compound, space group, theory, result
TaNbZn, No. 67, r²SCAN, interband imaginary permittivity ε″ at 3 eV 18; interband imaginary permittivity ε″ at 5 eV 12
U3Pt3Sn4, No. 220, r²SCAN, DOS(E_F) (with SOC) 1.01 per eV per atom
RhPt4, No. 87, r²SCAN, site-projected magnetic moment of Rh 1.01 Bohr magnetons; site-projected magnetic moment of Pt 0.37 Bohr magnetons
La2Mg4IrAu, No. 38, r²SCAN, "absorption cross section per particle volume (C_abs/V) for a small sphere immersed in water, 400 to 700 nm 18 μm²/μm³; absorption cross section per particle volume (C_abs/V) for a small sphere immersed in water, 700 to 1350 nm 5.7 μm²/μm³"
Rb2Na2BaSb2, No. 166, r2SCAN+rVV10 shifted to the HSE06 gap, ordinary refractive index at 589 nm 3.09; refractive index along the c axis at 589 nm 2.85
Y2IrPdIn4, No. 38, r²SCAN, plasma frequency ω_p 3.87 eV; RMS Fermi velocity 4.92 ×10⁵ m/s; interconnect figure of merit ρλ 17.2 ×10⁻¹⁶ Ω m²; smallest intraband plasma frequency 3.44 eV; ħω_p (max) 4.32 eV; ρλ along the most favorable axis 14.9 ×10⁻¹⁶ Ω m²
Y2RhIr3P4, No. 115, r²SCAN, resistivity–mean free path product along the worst axis 25.7 ×10⁻¹⁶ Ω m²
In3SnSe4, No. 139, r2SCAN+rVV10, "absorption cross section per particle volume (C_abs/V) for a small sphere immersed in water, 400 to 700 nm 11 μm²/μm³; absorption cross section per particle volume (C_abs/V) for a small sphere immersed in water, 700 to 1350 nm 12 μm²/μm³"
HfMnAs2, No. 164, r²SCAN, E_form -0.80 eV atom⁻¹
MnPtCuGa, No. 216, r²SCAN, site-projected magnetic moment of Mn 3.90 Bohr magnetons; site-projected magnetic moment of Pt 0.14 Bohr magnetons; site-projected magnetic moment of Ga -0.04 Bohr magnetons
BaZn2Bi2, No. 62, r2SCAN+rVV10, atomic volume 29.1 A^3/atom
Hf5Al3N, No. 193, r²SCAN, interband imaginary permittivity ε″ at 0.5 eV 38; interband imaginary permittivity ε″ at 0.75 eV 35; interband imaginary permittivity ε″ at 1 eV 30; interband imaginary permittivity ε″ at 1.25 eV 26; interband imaginary permittivity ε″ at 1.5 eV 26; interband imaginary permittivity ε″ at 2 eV 23